When LuLaRu6Si4 in P6/mmm is calculated with r2SCAN meta-GGA, the formation energy is -0.7 eV per atom.
When Ta2GeSi3 in Amm2 is calculated with SevenNet-0 (machine-learned potential), the formation energy is -0.3 eV per atom.
When ordered TaSi$_{0.75}$Ge$_{0.25}$ in Pmmm, orthorhombic is calculated with DFT (PBEsol) (remark: doubtful: it includes the strain energy of another functional's geometry), the formation energy is -0.2 eV per atom.
We ran DFT (PBE) on A15 Ta$_3$Ge and found that its formation energy is -0.1 eV per atom.
We ran PET-MAD-S 1.6+D3(BJ) (machine-learned potential) on Ga$_3$PAsSb in Imm2, orthorhombic and found that its formation energy is -0.3 eV per atom.
We ran r2SCAN meta-GGA on ScGe$_2$SbSe$_5$ in P3m1, trigonal (remark: doubtful: it includes the strain energy of another functional's geometry) and found that its formation energy is -0.7 eV per atom.
When Zn$_2$Ga$_2$Te$_5$ in P-3m1, trigonal is calculated with DFT-LDA, the formation energy is -0.2 eV per atom.
When MoC in P63/mmc is calculated with DFT-LDA, the formation energy is 0.0 eV per atom. In experiments on MoC (phase not stated), the formation enthalpy is -28.5 kJ/mol (298.15 K).
We ran r2SCAN meta-GGA on CaPbTi$_2$O$_6$ in P4/mmm, tetragonal (remark: doubtful: it includes the strain energy of another functional's geometry) and found that its formation energy is -3.0 eV per atom.
We ran rev-vdW-DF2 on CdSc$_2$SnO$_6$ in P-6m2, hexagonal (remark: doubtful: it includes the strain energy of another functional's geometry) and found that its formation energy is -2.4 eV per atom.
We ran PET-OMat-S (machine-learned potential) on CrMoC$_2$ in R-3m, rhombohedral and found that its formation energy is 0.1 eV per atom.
We ran DFT (PBEsol) on β′-NbRu and found that its formation energy is -0.2 eV per atom.